Q: What does r2SCAN give for Ba3Pd4Zn2 (space group C2/m, No. 12)?
A: The electrons per atom (filled shells, Ba 5p) is 6.0, the band centre from the Fermi level (filled shells, Ba 5p) is -13.99 eV, the electrons per atom (filled shells, Pd 4d) is 9.6, the band centre from the Fermi level (filled shells, Pd 4d) is -2.84 eV, the electrons per atom (filled shells, Zn 3d) is 10 and the band centre from the Fermi level (filled shells, Zn 3d) is -7.23 eV.

Task: estimate the r2SCAN result for Sc8PtAu2 (space group C2/m, No. 12).
Answer: electrons per atom (filled shells, Sc 3d) 1.9, band centre from the Fermi level (filled shells, Sc 3d) -1.62 eV, electrons per atom (filled shells, Pt 5d) 8.9, band centre from the Fermi level (filled shells, Pt 5d) -4.14 eV, electrons per atom (filled shells, Au 5d) 9.5 and band centre from the Fermi level (filled shells, Au 5d) -5.46 eV

Task: estimate the r²SCAN+rVV10 result for TlSe2Cl6 (space group C2/c, No. 15).
Answer: electrons per atom (filled shells, Tl 6s) 1.9, band centre from the Fermi level (filled shells, Tl 6s) -3.76 eV, electrons per atom (filled shells, Tl 6p) 0.8, electrons per atom (filled shells, Se 4p) 3.4, electrons per atom (filled shells, Cl 3p) 5.3 and band centre from the Fermi level (filled shells, Cl 3p) -2.91 eV

Task: estimate the r2SCAN result for CaCuAuSi2 (space group I-4m2, No. 119).
Answer: electrons per atom (filled shells, Cu 3d) 9.7, band centre from the Fermi level (filled shells, Cu 3d) -3.34 eV, electrons per atom (filled shells, Au 5d) 9.6, band centre from the Fermi level (filled shells, Au 5d) -5.77 eV, electrons per atom (filled shells, Si 3p) 3.5 and band centre from the Fermi level (filled shells, Si 3p) -3.48 eV

Q: What does r²SCAN+rVV10 give for C22H36CuN6O12 (space group P-1, No. 2)?
A: The electrons per atom (filled shells, N 2p) is 3.4, the band centre from the valence band top (filled shells, N 2p) is -5.19 eV, the electrons per atom (filled shells, H 1s) is 0.6, the band centre from the valence band top (filled shells, H 1s) is -5.37 eV, the electrons per atom (filled shells, Cu 3d) is 9.2 and the band centre from the valence band top (filled shells, Cu 3d) is -1.94 eV.

Q: What does r2SCAN give for MnNi2Au (space group P4/mmm)?
A: The electrons per atom (filled shells, Mn 3d) is 5.6, the band centre from the Fermi level (filled shells, Mn 3d) is -2.84 eV, the electrons per atom (filled shells, Ni 3d) is 8.9, the band centre from the Fermi level (filled shells, Ni 3d) is -1.83 eV, the electrons per atom (filled shells, Au 5d) is 9.6 and the band centre from the Fermi level (filled shells, Au 5d) is -5.54 eV.

Task: estimate the r²SCAN+rVV10 result for Pb5GeCl12 (space group C2/m, No. 12).
Answer: electrons per atom (filled shells, Pb 6s) 2.0, band centre from the valence band top (filled shells, Pb 6s) -6.36 eV, electrons per atom (filled shells, Pb 6p) 1.2, electrons per atom (filled shells, Ge 4s) 2.0, band centre from the valence band top (filled shells, Ge 4s) -5.54 eV and electrons per atom (filled shells, Ge 4p) 1.4

Task: estimate the r2SCAN result for Pd2RhTe2 (space group Ibam).
Answer: electrons per atom (filled shells, Te 5p) 4.0 and band centre from the Fermi level (filled shells, Te 5p) -4.55 eV

Task: estimate the r²SCAN+rVV10 result for Ni(SCN)2 (space group C2/m, No. 12).
Answer: electrons per atom (filled shells, Ni 3d) 8.4, band centre from the valence band top (filled shells, Ni 3d) -2.27 eV, electrons per atom (filled shells, C 2p) 2.1, band centre from the valence band top (filled shells, C 2p) -4.83 eV, electrons per atom (filled shells, N 2p) 3.7 and band centre from the valence band top (filled shells, N 2p) -4.66 eV

Task: estimate the r²SCAN+rVV10 result for Rb3NdDy2S6 (space group C2/m, No. 12).
Answer: electrons per atom (filled shells, Rb 4p) 6.0, band centre from the valence band top (filled shells, Rb 4p) -10.07 eV, electrons per atom (filled shells, Nd 5d) 1.8, electrons per atom (filled shells, Dy 5d) 1.8, electrons per atom (filled shells, S 3p) 4.9 and band centre from the valence band top (filled shells, S 3p) -1.35 eV

Task: estimate the r2SCAN result for Zr2Ti2In3 (space group Cmmm, No. 65).
Answer: electrons per atom (filled shells, Zr 4d) 3.1, band centre from the Fermi level (filled shells, Zr 4d) -1.63 eV, electrons per atom (filled shells, Ti 3d) 2.9, band centre from the Fermi level (filled shells, Ti 3d) -1.56 eV, electrons per atom (filled shells, In 5s) 1.1 and band centre from the Fermi level (filled shells, In 5s) -6.33 eV

Q: What does r2SCAN give for La6BO6N3 (space group Cmcm)?
A: The electrons per atom (filled shells, O 2p) is 4.8, the band centre from the valence band top (filled shells, O 2p) is -2.53 eV, the electrons per atom (filled shells, N 2p) is 4.0 and the band centre from the valence band top (filled shells, N 2p) is -1.94 eV.

Task: estimate the r²SCAN+rVV10 result for K3La2CeSe6 (space group C2/m).
Answer: electrons per atom (filled shells, K 3p) 6.0, band centre from the valence band top (filled shells, K 3p) -14.28 eV, electrons per atom (filled shells, La 5d) 1.7, electrons per atom (filled shells, La 4f) 0.2, band centre from the valence band top (filled shells, La 4f) -2.07 eV and electrons per atom (filled shells, Ce 5d) 1.7

Task: estimate the r2SCAN result for ordered K0.5Li1.5O (space group P2_1/c, No. 14).
Answer: electrons per atom (filled shells, K 3p) 6.0, band centre from the valence band top (filled shells, K 3p) -13.12 eV, electrons per atom (filled shells, O 2p) 5.5 and band centre from the valence band top (filled shells, O 2p) -0.87 eV

Q: What does r²SCAN+rVV10 give for La4InSbN (space group Cmcm, No. 63)?
A: The electrons per atom (filled shells, N 2p) is 3.9 and the band centre from the Fermi level (filled shells, N 2p) is -3.20 eV.

Task: estimate the r2SCAN result for LiLaSbH (space group P4/nmm, No. 129).
Answer: electrons per atom (filled shells, La 5d) 1.9, electrons per atom (filled shells, La 4f) 0.2, band centre from the valence band top (filled shells, La 4f) -2.09 eV, electrons per atom (filled shells, Sb 5s) 1.5, band centre from the valence band top (filled shells, Sb 5s) -9.14 eV and electrons per atom (filled shells, Sb 5p) 4.1

Q: What does r2SCAN give for Sc2Ir5B4 (space group Fmmm, No. 69)?
A: The electrons per atom (filled shells, Sc 3d) is 1.7, the band centre from the Fermi level (filled shells, Sc 3d) is -2.71 eV, the electrons per atom (filled shells, Ir 5d) is 7.8, the band centre from the Fermi level (filled shells, Ir 5d) is -4.24 eV, the electrons per atom (filled shells, B 2p) is 2.6 and the band centre from the Fermi level (filled shells, B 2p) is -5.19 eV.

Task: estimate the r2SCAN result for TiPt2Cu2 (space group C2/m, No. 12).
Answer: electrons per atom (filled shells, Ti 3d) 2.9, band centre from the Fermi level (filled shells, Ti 3d) -2.58 eV, electrons per atom (filled shells, Pt 5d) 9.0, band centre from the Fermi level (filled shells, Pt 5d) -3.67 eV, electrons per atom (filled shells, Cu 3d) 9.7 and band centre from the Fermi level (filled shells, Cu 3d) -2.82 eV

Task: estimate the r²SCAN+U result for Fr2KMo3F12 (space group R-3m, No. 166).
Answer: electrons per atom (filled shells, K 3p) 6.0, band centre from the valence band top (filled shells, K 3p) -12.01 eV, electrons per atom (filled shells, Mo 4d) 3.8, band centre from the valence band top (filled shells, Mo 4d) -2.87 eV, electrons per atom (filled shells, F 2p) 5.7 and band centre from the valence band top (filled shells, F 2p) -4.59 eV

Q: What does r2SCAN give for Zr4NbTe4 (space group I4/m, No. 87)?
A: The electrons per atom (filled shells, Zr 4d) is 3.3, the band centre from the Fermi level (filled shells, Zr 4d) is -2.19 eV, the electrons per atom (filled shells, Nb 4d) is 4.4, the band centre from the Fermi level (filled shells, Nb 4d) is -1.66 eV, the electrons per atom (filled shells, Te 5s) is 1.7 and the band centre from the Fermi level (filled shells, Te 5s) is -12.33 eV.

Q: What does r2SCAN give for RhPd2Sn4 (space group C2/m)?
A: The electrons per atom (filled shells, Rh 4d) is 8.5, the band centre from the Fermi level (filled shells, Rh 4d) is -2.53 eV, the electrons per atom (filled shells, Pd 4d) is 9.3, the band centre from the Fermi level (filled shells, Pd 4d) is -3.56 eV, the electrons per atom (filled shells, Sn 5s) is 1.5 and the band centre from the Fermi level (filled shells, Sn 5s) is -7.34 eV.

Q: What does r²SCAN+U give for NaPuMo2O8 (space group I-4, No. 82)?
A: The electrons per atom (filled shells, Pu 6d) is 1.1, the band centre from the valence band top (filled shells, Pu 6d) is -5.35 eV, the electrons per atom (filled shells, Pu 5f) is 5.1, the band centre from the valence band top (filled shells, Pu 5f) is -0.73 eV, the electrons per atom (filled shells, Mo 4d) is 3.4 and the band centre from the valence band top (filled shells, Mo 4d) is -6.04 eV.

Q: What does r²SCAN+rVV10 give for CdAs2 (space group I4122)?
A: The electrons per atom (filled shells, Cd 4d) is 10, the band centre from the valence band top (filled shells, Cd 4d) is -8.56 eV, the electrons per atom (filled shells, As 4s) is 1.8, the band centre from the valence band top (filled shells, As 4s) is -10.50 eV, the electrons per atom (filled shells, As 4p) is 3.7 and the band centre from the valence band top (filled shells, As 4p) is -2.78 eV.

Q: What does r2SCAN give for ZrTiZn2 (space group P4/mmm)?
A: The electrons per atom (filled shells, Zr 4d) is 3.6, the band centre from the Fermi level (filled shells, Zr 4d) is -1.65 eV, the electrons per atom (filled shells, Ti 3d) is 3.2, the band centre from the Fermi level (filled shells, Ti 3d) is -1.43 eV, the electrons per atom (filled shells, Zn 3d) is 9.9 and the band centre from the Fermi level (filled shells, Zn 3d) is -7.30 eV.